Crystal	Space group	Case	Functional	Result
Pt3Cd	Pm-3m	on the lattice of Pt3In	AM05	theoretical band gap 0.00 eV
monoclinic BiInS3	P2_1/m	+1.6% biaxial strain in the (010) plane	PBEsol	static permittivity 36.5